Calculated properties

- initially bare Ir(111), after adsorbing 5.2 O per nm², 0.76 nm² cell: r²SCAN+rVV10 (remark: from a provisional projection) mean ICOHP per O–Ir bond for O adsorbed in an fcc hollow and coordinated to 3 Ir -3.29 eV, bond order (ICOBI) averaged over the bonds from added O in a face-centred cubic (fcc) hollow to its 3 Ir neighbours 0.44